Computed values

At the hybrid DFT (HSE06) level, interstitial Se inside the layer in free-standing monolayer 1T-PtSe2 (remark: depends on the cell's size; the same atoms are lower as another defect; a hybrid suits the metal reservoir poorly; not checked against measurements) shows an uncharged defect formation energy with solid selenium as the reservoir of 3.10 eV, an E$_{f}$ (q = 0, Pt-rich) of 3.88 eV and an E$_{f}$ (q = 0, Se-rich) of 3.10 eV.

According to hybrid DFT (HSE06), N on S's site beside a vacancy of S in the same plane in free-standing monolayer 2H-MoS2 (remark: a lower bound, as the guest's own compounds aren't counted; not checked against measurements) has an energy of formation when neutral, molybdenum-rich, taking nitrogen from N$_{2}$ gas of 2.15 eV and an energy of formation when neutral, sulfur-rich, taking nitrogen from N$_{2}$ gas of 5.07 eV.

At the r2SCAN+rVV10 level, Cu on W's site in free-standing monolayer 2H-WSe2 (remark: a lower bound, as the guest's own compounds aren't counted; not checked against measurements) shows a neutral dopant formation energy in W-rich conditions with fcc Cu as the dopant reference of 4.59 eV and a neutral dopant formation energy in Se-rich conditions with fcc Cu as the dopant reference of 2.96 eV.

According to r2SCAN+rVV10, B_In defect in a free-standing InSe monolayer (remark: a lower bound, as the guest's own compounds aren't counted; not checked against measurements) has an E$_{form}$ (neutral, In-rich, α-B reservoir) of 1.96 eV and an E$_{form}$ (neutral, Se-rich, α-B reservoir) of 0.76 eV.

At the hybrid DFT (HSE06) level, an adatom of H on free-standing monolayer 2H-MoSe2 (remark: the same atoms are lower as another defect; not checked against measurements) shows a ΔH$_{f}$(q = 0) vs H$_{2}$ gas of 1.75 eV.

According to rev-vdW-DF2, Nb substitutional at the Mo site of freestanding single-layer 2H-MoTe$_{2}$ (remark: not checked against measurements) has a ΔH$_{f}$ of the neutral defect from bcc Nb and bcc Mo of -0.42 eV.

At the hybrid DFT (HSE06) level, V_S point defect in a suspended 2H-WS$_{2}$ monolayer (remark: not checked against measurements) shows an E$_{f}$ (q = 0) vs. α-S of 3.06 eV, an E$_{f}$ (q = 0, W-rich) of 1.68 eV and an E$_{f}$ (q = 0, S-rich) of 3.06 eV.

At the r2SCAN+rVV10 level, a vacancy of P beside a vacancy of P in the same plane in free-standing monolayer phosphorene (remark: depends on the cell's size; not checked against measurements) shows a formation energy when neutral (from black P) of 1.45 eV and a formation energy when neutral (with P from the monolayer itself) of 1.63 eV.

At the rev-vdW-DF2 level, C on As's site in free-standing monolayer arsenene (buckled honeycomb) (remark: not checked against measurements) shows a formation energy when neutral (from graphite and solid As) of 2.93 eV and a formation energy when neutral (with As from the monolayer itself and the rest from the elements) of 3.05 eV.

According to rev-vdW-DF2, F on N's site in free-standing monolayer h-BN (remark: depends on the cell's size; not checked against measurements) has a formation energy when neutral (from F2 gas and N2 gas) of 2.07 eV.

At the hybrid DFT (HSE06) level, a vacancy of W in free-standing monolayer WSSe (Janus 2H) (remark: not checked against measurements) shows an E$_{f}$(q = 0), μ_W = μ(bcc W) of 6.59 eV.

At the r2SCAN+rVV10 level, free-standing single layer of 1T-ZrSe$_{2}$ with one adsorbed fluorine atom (remark: depends on the cell's size; not checked against measurements) shows a ΔH$_{f}$(q = 0) vs F$_{2}$ gas of -2.27 eV.

According to r2SCAN+rVV10, free-standing GaTe monolayer with an Au adatom (remark: the same atoms are lower as another defect; not checked against measurements) has a formation energy for charge state q = 0, with μ_Au from face-centered cubic Au of 2.28 eV.

According to rev-vdW-DF2, Sn on S's site in free-standing monolayer SnS (puckered) (remark: not checked against measurements) has a formation energy when neutral (from α-Sn and α-S) of 2.58 eV, an E$_{f}$ (q = 0, Sn-rich) of 1.74 eV and an E$_{f}$ (q = 0, S-rich) of 3.41 eV.

According to r2SCAN+rVV10, C on Se's site in free-standing monolayer GeSe (puckered) (remark: not checked against measurements) has a formation energy when neutral (from graphite and solid Se) of 3.82 eV.

According to r2SCAN+rVV10, Be on Sn's site in free-standing monolayer 1T-SnS2 (remark: not checked against measurements) has a formation energy when neutral (from hcp Be and α-Sn) of 1.21 eV.

According to r2SCAN+rVV10, the adsorbed Ti atom on suspended single-layer penta-PdS$_{2}$ (remark: not checked against measurements) has a neutral-defect formation energy with μ_Ti from hcp Ti of -1.32 eV.

At the hybrid DFT (HSE06) level, Zn on Ga's site in free-standing monolayer GaSe (remark: not checked against measurements) shows a formation energy when neutral (from hcp Zn and solid Ga) of 0.96 eV.

At the rev-vdW-DF2 level, an adatom of Sb on free-standing monolayer GaS (remark: not checked against measurements) shows an uncharged defect formation energy with solid antimony as the reservoir of 2.70 eV.